Calculated properties

one-shot HSE06 on r2SCAN+rVV10 orbitals and geometries gives a free-standing Hf0.5Zr0.5O2 slab (parent phase: monoclinic P21/c, orientation: (100), cation layers: 6) (Hf and Zr in alternate planes, with 1 × (O added as a peroxide) on each face per 27 Å² cell) (remark: not checked against measurements) a surface energy (mean of both faces, relative to the crystal and free O2 at 0 K) of 2.1 J/m2, an energy relative to the bulk monoclinic (P21/c) phase and free O2 at 0 K of 590.1 meV per cation, an energy change from the bare film (per O added as a peroxide, taking up O2, negative if favorable) of 0.599 eV and a change in ionisation energy from the bare film (from the bulk band edge, mean of both faces) of 0.59 eV.
LDA on r2SCAN+rVV10 geometries gives a free-standing (001) film of 6 cation layers cut from polar orthorhombic (Pca21) HfO2 (polar axis c, with 3 H2O taken up on each face and 1 × (H⁺ taken off on the positive face and H⁺ added on the negative face) per 26 Å² cell) (remark: not checked against measurements) a surface energy (mean of both faces, relative to the crystal and free H2O at 0 K) of -1.1 J/m2, an energy relative to the bulk monoclinic (P21/c) phase and free H2O at 0 K of -262.4 meV per cation and an energy of the crystal that it was cut from relative to the bulk monoclinic (P21/c) phase of 48.6 meV per cation.
LDA on r2SCAN+rVV10 geometries predicts that a free-standing (100) film of 6 cation layers cut from antipolar orthorhombic (Pbca) ZrO2 (indexed on a 10.1 × 5.3 × 5.1 Å cell, with 1 HCl taken up on each face per 27 Å² cell) (remark: not checked against measurements) has a surface energy (mean of both faces, relative to the crystal and free HCl at 0 K) of 0.6 J/m2, an energy relative to the bulk monoclinic (P21/c) phase and free HCl at 0 K of 186.6 meV per cation, an energy of the crystal that it was cut from relative to the bulk monoclinic (P21/c) phase of 26.4 meV per cation and an energy change from the bare film (per HCl taken up, negative if favorable) of -2.295 eV.